Crystal	Space group	System	Functional	Remark	Enthalpy of formation [eV atom⁻¹]	expt.
WRu3O8	P2/m	-	rSCAN	doubtful: it includes the strain energy of another functional's geometry	-1.46	-
Zn2PBr	P3m1	sheet, 1 layer	SevenNet-l3i5+D3(BJ) (machine-learned potential)	-	-0.36	-
HfSiC₂	P3m1	-	r²SCAN	doubtful	-0.21	-
Al₂Ga₂In₄Sb₃As₅	Cm	-	vdW-DF-C09	-	-0.19	-
MnP-type NiSi	Pnma	-	PBE+D2	doubtful: it includes the strain energy of another functional's geometry	-0.51	formation enthalpy = -0.466 eV/atom (298 K)
SnPbSr₄Ba₂O₂	P-4m2	-	GGA-PBE	doubtful: it includes the strain energy of another functional's geometry	-1.39	-
TiHfC₂	R-3m	-	GGA-PBE	doubtful: it includes the strain energy of another functional's geometry	-0.94	-
MoWC₂S₂	Cm	-	LDA	-	0.31	-
MoSeTe	P2₁/m	isolated sheet, 1 layer	LDA	doubtful: it includes the strain energy of another functional's geometry	-0.39	-
BPC₂	P222₁	-	GGA-PBEsol	-	0.18	-
Mn₄CdZnS₈	F-43m	-	PW91	doubtful: it includes the strain energy of another functional's geometry	-0.59	-
TiZrSiGe	Pm	-	GGA-PBEsol	-	-0.83	-